RPBE//r²SCAN+rVV10 run on amorphous InGaZnO4 with 6.9×10¹⁴ OH/cm², reaction O-SnMe(NMe2)2* + H2O → O-SnMe(NMe2)(OH)* + HNMe2 (co-reactant's ligand exchange; following O-H* + SnMe(NMe2)3 → O-SnMe(NMe2)2* + HNMe2; the grafted Sn is bonded to two O of the surface), surface cell area 1.16 nm² (remark: r2SCAN+rVV10 missed its lab check on barriers; a higher saddle may lie on the way; one patch of a glass that a learned potential made) finished: Ea (relative to the adsorbed state) = 0.41 eV, energy of the transition state above the separated reactants = 0.03 eV, reverse reaction barrier relative to the adsorbed product state = 0.54 eV, overall energy barrier including desorption (largest rise from any state to a later one) = 0.41 eV
ωB97M-V//ωB97X-D3(BJ) run on neutral loss of NH2 on electron ionization of gaseous V(NH2)4 (products: V(NH2)3⁺ + NH2 + 2 e⁻) (remark: not checked against measurements) finished: Eth (thermochemical, 0 K) = 10.20 eV
CCSD(T)//ωB97X-D3(BJ) run on electron-attachment-induced cleavage of vapor-phase POBr3 into neutral PBr3 and the atomic oxygen anion (remark: not checked against measurements) finished: Eth (thermochemical, 0 K) = 3.69 eV
ωB97M-V//ωB97X-D3(BJ) run on dissociative (e,2e) ionization of gas-phase Zr(SH)2 to SH⁺ and neutral Zr(SH) (remark: not checked against measurements; a ground state's spin is unsure) finished: Eth (thermochemical, 0 K) = 14.49 eV
ωB97M-V//PBE0-D3(BJ) run on gas-phase reaction RuCpCl(CO)2 → RuCpCl(CO) + CO (remark: this method missed its lab check) finished: bond dissociation energy at 298 K (as an enthalpy) = 143.1 kJ/mol, reaction Gibbs energy, ΔrG, at T = 298 K and p = 1 bar = 96 kJ/mol, reaction Gibbs energy, ΔrG, at T = 500 K and p = 1 bar = 63 kJ/mol, reaction Gibbs energy, ΔrG, at T = 700 K and p = 1 bar = 31 kJ/mol
PBEsol (partly with r²SCAN force constants) + T-matrix and Boltzmann transport run on c-boron nitride, silicon substituting for nitrogen, charge state -1, free-carrier scattering neglected, defect concentration 1 × 10²⁰ cm⁻³ (remark: the same calculation in r2SCAN missed its lab check on dopants that give free carriers; the defect's scattering is probably a little low) finished: lattice thermal conductivity at 300 K with a boundary scattering length of 20 nm = 56.5 W/m·K, lattice thermal conductivity at 300 K with a boundary scattering length of 100 nm = 141 W/m·K, lattice thermal conductivity at 300 K with a boundary scattering length of 1000 nm = 292 W/m·K
LAK run on Ir2LaGe2 [P4/nmm], r²SCAN geometry finished: areal ballistic conductance for transport normal to the (001) plane = 0.190 ×10¹⁵ S/m², areal ballistic conductance for transport normal to the (100) plane = 0.544 ×10¹⁵ S/m², areal ballistic conductance for transport normal to the (110) plane = 0.529 ×10¹⁵ S/m², areal ballistic conductance for transport normal to the (101) plane = 0.517 ×10¹⁵ S/m², areal ballistic conductance for transport normal to the (111) plane = 0.514 ×10¹⁵ S/m²
a collision-limit estimate on ωB97M-V//PBE0-D3(BJ) with Lindemann falloff run on gas-phase reaction HiPr-amd → CH3CH(CH3)NHC(CH3)N + CH3CHCH3, HiPr-amd: N,N'-diisopropylacetamidine (remark: not checked against measurements) finished: upper-limit log10 k (k in s⁻¹) at 300 °C with 100 Pa of N2 as bath gas = -8.6
ωB97M-V//ωB97X-D3(BJ) run on the gas-phase dissociation MoS3⁻ → MoS2⁻ + S (remark: not checked against measurements; unsure, as CCSD(T) disagrees) finished: energy change on dissociation at 0 K = 5.00 eV
harmonic transition-state theory on rev-vdW-DF2 run on the reaction H2O* → OH* + H* on Ru(0001) precovered with 1.3 PhEt per nm², 1.59 nm² cell, PhEt: ethylbenzene (remark: this method missed its lab check on clean surfaces' barriers; any barrier to entering the layer is left out) finished: log10 of the reactive sticking probability at 300 °C, assuming no blocking by the layer = -2.0
optB88-vdW//rev-vdW-DF2 run on reaction Rh(C2H4)2Cp(g) + 3/2 Al(CH3)2Cl(g) → RhAl(s) + 1/2 AlCl3(g) + CpH(g) + 2 C2H4(g) + 3/2 C2H2(g) + 5/2 H2(g) (remark: this method missed its lab check, putting depositions too far uphill) finished: reaction energy (electronic) = 3.21 eV, Gibbs free energy change at 200 °C for gaseous reactants and products each at 1 bar = -0.37 eV, Gibbs free energy change at 300 °C for gaseous reactants and products each at 1 bar = -0.98 eV, Gibbs free energy change at 400 °C for gaseous reactants and products each at 1 bar = -1.60 eV
r²SCAN+rVV10 run on wurtzite Al0.75Sc0.25N with Ge on 12.5% of the cation sites and compensating vacancies on 4.17% of the cation sites, stress-free, one quasi-random Al28Sc12Ge6N48 cell, uniform polarization reversal through the layered hexagonal structure (remark: this method missed its lab check; real films switch at far lower fields) finished: Ec (intrinsic, max. path slope, forward) = 19.7 MV/cm, intrinsic switching field from the maximum slope of the energy path, backward = 20.5 MV/cm
GGA-PBEsol run on Rh3Y2Ge [R-3m] (remark: not checked against measurements) finished: (ρ₀λ)_a, constant mean free path = 19.8 ×10⁻¹⁶ Ω m², ρλ along the c axis at constant λ = 7.67 ×10⁻¹⁶ Ω m², orientation-averaged ρ₀λ figure of merit in the constant-mean-free-path approximation = 13.0 ×10⁻¹⁶ Ω m²
rev-vdW-DF2 run on bare W(110), ordered monolayer of the phosphonic acid C8H19O3P (R-PO(OH)2 → RPO3H* + ½ H2, R = octyl), 3.54 molecules per nm², 1 per cell finished: total number of gauche linkages in the tails = 0 per cell, mean number of surface anchoring bonds = 2 per molecule, average distance from the adsorbate's O to the surface W atoms it is bonded to = 2.14 Å
ωB97M-V//ωB97X-D3(BJ) run on gas-phase dissociation ZnCl(hfac)⁻ → ZnCl⁻ + hfac, hfac: hexafluoroacetylacetonato (remark: not checked against measurements) finished: energy change on dissociation at 0 K = 4.33 eV
r²SCAN+rVV10 run on amorphous Al2O3, reaction Al-O + H2 → Al-H + H-O of one molecule with one Al-O bond, at one 1.78 Å bond picked as typical, with the attacked Al bonded to 5 O, and the leaving O to 3 Al at angles of 129° and 136° to the bond (remark: this method missed its lab check on reaction energies; a learned potential made the glass; other bonds change too; the search is unsure in glasses with a metal; the attacked bond doesn't fully break) finished: ΔEr with respect to the isolated gas molecule and the empty glass host (exothermic if < 0) = 1.80 eV